DFT results

Mg5S3SeTe in Imm2, +4.5% shear strain between [100] and [010] by hybrid DFT (HSE06) -> calculated band gap Eg 2.53 eV
cubic BeZn3S4 in P-43m, no. 215 by DFT (PBEsol) -> me* 0.23 m₀